AcLaLi4KCsAs4 (Cm)
functional: PET-MAD-S 1.6 (machine-learned potential)
shear modulus (Hill average): 23.08 GPa
Young's modulus (Hill average): 54.70 GPa
highest zone-centre vibration of the computed cell: 387.2 cm⁻¹
Poisson's ratio (Hill average): 0.185
longitudinal speed of sound in a polycrystal: 3.643 km/s
transverse speed of sound in a polycrystal: 2.264 km/s

AuSrBaSb (F-43m)
functional: MACE-MPA-0 (machine-learned potential)
shear modulus (Hill average): 15.10 GPa
Young's modulus (Hill average): 38.23 GPa
elastic constant C11: 58.26 GPa
elastic constant C12: 11.72 GPa
elastic constant C44: 11.22 GPa
Poisson's ratio (Hill average): 0.266

W2TaN3 (P4/mmm)
functional: MACE-MPA-0 (machine-learned potential)
shear modulus (Hill average): 76.48 GPa
Young's modulus (Hill average): 208.5 GPa
elastic constant C11: 430.9 GPa
elastic constant C12: 169.1 GPa
elastic constant C13: 153.1 GPa
elastic constant C33: 474.4 GPa

AuTi2B2 (Cmmm)
functional: PET-OMAD-S (machine-learned potential)
shear modulus (Hill average): 104.5 GPa
Young's modulus (Hill average): 264.4 GPa
Poisson's ratio (Hill average): 0.265
longitudinal speed of sound in a polycrystal: 5.997 km/s
transverse speed of sound in a polycrystal: 3.393 km/s
elastic Debye temperature: 497.8 K

Cs2BiOF5 (I4mm)
functional: SevenNet-l3i5 (machine-learned potential)
shear modulus (Hill average): 4.86 GPa
Young's modulus (Hill average): 12.67 GPa
elastic constant C11: 16.98 GPa
elastic constant C12: 8.54 GPa
elastic constant C13: 7.53 GPa
elastic constant C33: 15.80 GPa

Au6Pd2ScHf3 (I4mm)
functional: PET-OMat-S (machine-learned potential)
shear modulus (Hill average): 54.67 GPa
Young's modulus (Hill average): 146.0 GPa
highest zone-centre vibration of the computed cell: 228.2 cm⁻¹
energy of mixing from Sc2PdAu3 and Hf2PdAu3 in the P4mm structure: 0.034 meV/atom
Poisson's ratio (Hill average): 0.335
longitudinal speed of sound in a polycrystal: 3.836 km/s

Zn5S3SeTe (R3m)
functional: PBEsol
shear modulus (Hill average): 30.14 GPa
Young's modulus (Hill average): 78.71 GPa
elastic constant C11: 110.5 GPa
elastic constant C12: 49.22 GPa
elastic constant C13: 39.80 GPa

AgSrO2 (P4/mmm)
functional: PET-OMAD-S (machine-learned potential)
shear modulus (Hill average): 47.16 GPa
Young's modulus (Hill average): 122.1 GPa
elastic constant C11: 263.1 GPa
elastic constant C12: 113.2 GPa
elastic constant C13: 30.81 GPa
elastic constant C33: 119.3 GPa

Ni5ZrAs (P4/mmm)
functional: PET-OMat-S (machine-learned potential)
shear modulus (Hill average): 56.00 GPa
Young's modulus (Hill average): 150.6 GPa
elastic constant C11: 223.6 GPa
elastic constant C12: 132.9 GPa
elastic constant C13: 133.0 GPa
elastic constant C33: 211.9 GPa

Ta4CN3 (Pm)
functional: MACE-MPA-0 (machine-learned potential)
shear modulus (Hill average): 92.16 GPa
Young's modulus (Hill average): 249.5 GPa
Poisson's ratio (Hill average): 0.353
longitudinal speed of sound in a polycrystal: 5.466 km/s
transverse speed of sound in a polycrystal: 2.602 km/s
elastic Debye temperature: 382.1 K

ordered Ba0.2Sr0.8O (C2/m)
functional: PET-OMAD-S (machine-learned potential)
shear modulus (Hill average): 50.55 GPa
Young's modulus (Hill average): 125.8 GPa
Poisson's ratio (Hill average): 0.245
longitudinal speed of sound in a polycrystal: 5.286 km/s
transverse speed of sound in a polycrystal: 3.074 km/s
elastic Debye temperature: 390.2 K

K2Al2Se3Te (C2)
functional: SevenNet-0+D3(BJ) (machine-learned potential)
shear modulus (Hill average): 5.96 GPa
Young's modulus (Hill average): 16.63 GPa
Poisson's ratio (Hill average): 0.395
longitudinal speed of sound in a polycrystal: 3.115 km/s
transverse speed of sound in a polycrystal: 1.298 km/s
elastic Debye temperature: 142.1 K